Calculated properties

AuCo2AlO4 in C2/m
functional: MACE-MPA-0 (machine-learned potential)
remark: doubtful: it relaxed to a cell whose proportions differ from the given one's by over 8%; without LO-TO splitting
highest optical phonon frequency at Γ: 854 1/cm

AlBNSb in R3m
functional: PBEsol
density of states within about 0.2 eV of the Fermi energy: 0.169 states/eV per atom

CuS2 in Pnnm
functional: PET-OMat-S (machine-learned potential)
remark: doubtful: it includes the strain energy of another functional's geometry
formation energy per atom: -0.10 eV per atom

Ba2ZrSnO6 in P4/mmm, -1.5% uniaxial strain along [001]
functional: PBEsol
unit-cell parameter a: 4.180 Å
cell parameter along the c axis: 8.136 Å
crystal density: 6.782 g cm⁻³
average nearest-neighbour interatomic distance: 2.226 Å
shortest center-to-vertex distance in the Zr coordination polyhedron: 2.053 Å
distance from zirconium to the furthest atom in its first coordination sphere: 2.090 Å

NTi in P63/mmc, under uniaxial strain of +2% in the [11-20] direction, other dimensions fixed
functional: CHGNet 0.3.0 (machine-learned potential)
ΔE vs. the undeformed cell: 3.540 meV atom⁻¹
uniaxial stress σ (positive in tension): 5.687 GPa

GaInO4Zn in R3m, (0001) plane strained biaxially by +2.4%
functional: PBEsol
unit-cell parameter a: 3.397 Å
cell parameter along the c axis: 25.20 Å
crystal density: 6.210 g cm⁻³
average nearest-neighbour interatomic distance: 1.990 Å
shortest center-to-vertex distance in the Zn coordination polyhedron: 1.977 Å
distance from zinc to the furthest atom in its first coordination sphere: 2.021 Å
experiment: GaInO4Zn (amorphous): density 5.9 g/cm³ (film, X-ray reflectivity)

rock-salt HV in Fm-3m
functional: r2SCAN
density of states within about 0.2 eV of the Fermi energy: 0.764 states/eV per atom
avg. Fermi velocity v_F: 2.866 10⁵ m/s

MnS in P63/mmc, lattice parameters set to MnSe values
functional: PBEsol
bulk elastic modulus: 42 GPa
experiment: MnS (alabandite, Fm-3m): bulk modulus 81 GPa (XRD under pressure)